DFT results

Within HSE06, Nb substituting for Mo in ZrMoS2Te2 [P3m1] (1 in 4) is found to have a density of states within about 0.4 eV of the Fermi energy of 0.205 states/eV per atom.
S on the P site (S_P) in cubic Ti4P3 [I-43d] (1 out of 12) was studied in LDA, where its density of states within about 0.4 eV of the Fermi energy equals 0.742 states/eV per atom.
Within PBEsol, a neutral vacant Bi site (Va_Bi) (3-fold site) in trigonal Au3Bi5Sb [P31m] (27-atom supercell) is found to have a density of states within about 0.4 eV of the Fermi energy of 0.471 states/eV per atom.
A neutral Al vacancy in LaYGaAl [F-43m] (32-atom cell) was studied in r2SCAN, where its density of states within about 0.4 eV of the Fermi energy equals 0.517 states/eV per atom.
Neutral antisite Zn on the Ga sublattice (Zn_Ga) in tetragonal Zn3GaO4 [I-42m] (32-atom supercell) was studied in PBEsol, where its density of states within about 0.4 eV of the Fermi energy equals 0.090 states/eV per atom.
Fe on the Rh site (Fe_Rh) (4-fold site) in orthorhombic La2Rh3PtP4 [C222] (1 out of 9) was studied in HSE06, where its density of states within about 0.4 eV of the Fermi energy equals 0.277 states/eV per atom, its spin polarisation of the electronic states near the Fermi level equals 6.03 %, its M_tot per cell equals 4.259 μB and its maximum site-projected spin moment equals 2.970 μB.
Within r2SCAN+rVV10, Mn substituting for V in Ta2VMoC2 [P3m1] (1 in 4) (remark: doubtful: the average over energy may be far from the value at the Fermi level itself, and can even change the other way) is found to have a density of states within about 0.4 eV of the Fermi energy of 0.447 states/eV per atom.
A15 Mo3Ge [Pm-3n] was studied in WC, where its density of states within about 0.4 eV of the Fermi energy equals 0.514 states/eV per atom.